Computed values

Crystal  Space group  System  Functional  Remark  Result
lone Al adatom on the H-terminated diamond(111) surface, one H per top-layer C atom  -  -  r2SCAN+rVV10  this method missed its lab check on metal adatoms  adsorption energy referenced to the isolated gas-phase atom (negative if bound) -0.286 eV
polar orthorhombic (Pca21) ZrO2 with Al on 6.25% of the cation sites and Ta on 6.25% of the cation sites  -  (001) film, 0% biaxial strain, one Zr28Al2Ta2O64 SQS, lowest-barrier unconstrained switching path found, 32 f.u.  r2SCAN+rVV10  not checked against measurements  barrier height for polarization switching 20.7 meV per formula unit
amorphous In-Ga-Zn-O (In:Ga:Zn = 4:1:1)  -  O atom (bonded to 3 In; to 3 In and 1 Zn without the defect; 2.58 Å from the defect) at an O vacancy holding one H (charge +1; as H on metal; the missing O was bonded to 3 In; nearest metals In at 2.1 Å, In at 2.2 Å, In at 2.9 Å, In at 3.7 Å and In at 3.7 Å)  LAK on r2SCAN geometries  such values missed their lab check; a learned potential made the glass  ¹⁷O quadrupolar coupling constant C_Q 4.45 MHz
α-cristobalite SiO2(101) with 4.9 single silanols per nm²  -  reaction B-O-H* + GaMe3 → B-O-GaMe2* + CH4 (next cycle's ligand exchange; following O-H* + BCl3 → O-BCl2* + HCl and then O-BCl2* + H2O → O-BCl(OH)* + HCl and then O-BCl(OH)* + H2O → O-B(OH)2* + HCl; the grafted B is bonded to one O of the surface), 1.63 nm² cell  HSE06-D3(BJ)//r2SCAN+rVV10 with a CCSD(T) cluster correction  not checked against measurements  E_ads before reaction (negative = bound) -0.88 eV; net energy change from isolated reactants to isolated products -1.21 eV; reaction energy from isolated reactants to adsorbed products (before desorption) -1.40 eV; E_des of the gas-phase product 0.19 eV
the product complex of the gas-phase protolysis Co(CH2CHCH2)(CO)3 + H2O2 → Co(OOH)(CO)3 + CH3CHCH2  -  singlet  r2SCAN-D4//ωB97X-D3(BJ)  not checked against measurements  H_rel (298 K, separated reactants as zero) -6.3 kJ/mol
a Si dangling bond (backed by three N) near the interface of Si3N4 on GaN(1-100)  -  4.5 Å into the amorphous Si3N4 from interface 1  HISS  one site in one model; the same calculation in HSE06 missed its lab check  effective correlation energy U (negative for negative-U behavior), charge state 0 0.18 eV
CH2(ads) on Cl-precovered Ru(0001) with an Cl areal density of 5.9 × 10^14 cm⁻²  -  1.02 nm² of surface per periodic cell  rev-vdW-DF2  -  net Bader charge of the adsorbate -0.38 e; work-function difference between the surface with and without the adsorbate -0.10 eV; highest harmonic vibrational frequency of the adsorbate 2958 cm-1
diamond cubic Si  Fd-3m  Au on Si's site next to Bi on Si's site, net spin 3 μB at charge +1 and 2 μB at charge 0, in a metastable form at charge 0  HSE06  the spin is unsure; such energies were too low in their lab check  E_em for electron capture at q = +1 (vertical, if radiative) 0.81 eV; vertical optical ionization energy, electron to the conduction band, initial charge state 0 0.99 eV; classical (Franck-Condon) emission energy for radiative hole capture at charge 0 0.15 eV; optical ionization energy (vertical) for hole detrapping from charge +1 0.33 eV
bimolecular gas-phase insertion step SiHCl + WO2Cl2 → WO2(SiHCl2)Cl  -  -  PBE0-D3(BJ)//ωB97X-D3(BJ)  the same calculation in ωB97M-V missed its lab check on transition metals' reaction enthalpies  ΔH of reaction at 298 K -174.2 kJ/mol
cubic AlAs4In3  P-43m, #215  substitutional selenium on the arsenic site, ordered alloy  HSE06  -  minimum Se–Al interatomic distance in charge state +1 2.53 Å; displacement of Se from the lattice site in charge state +1 0.00 Å
zinc-blende gallium(III) arsenide  F-43m, #216  substitutional sulfur on the arsenic site neighboring substitutional magnesium on the gallium site, charge 0, atom: As with 3 Ga at 2.42 to 2.43 Å and 1 Mg at 2.55 Å, 2.5 Å from the defect  r2SCAN ΔSCF  such values missed their lab check; one k-point can split like atoms by about 0.3 eV  As 3d XPS chemical shift relative to the defect-free host -0.43 eV; As 3d initial-state CLS vs. defect-free bulk -0.52 eV; final-state contribution to the As 3d core-level shift relative to the perfect crystal 0.09 eV
a bilayer of GaSe-type Ga2SSe (S-Ga-Ga-Se from the bottom) on GaSe sliding from AbbA BccB to AbbA CaaC stacking  -  sites lettered from the bottom, anions in capitals, strained to a common lattice  rev-vdW-DF2  not checked against measurements  in-plane lattice constant 3.736 Å; change in the electrostatic potential step (top vacuum minus bottom vacuum) 30.0 mV; switchable 2D polarization (half the absolute change in out-of-plane dipole moment per unit area) 0.133 pC/m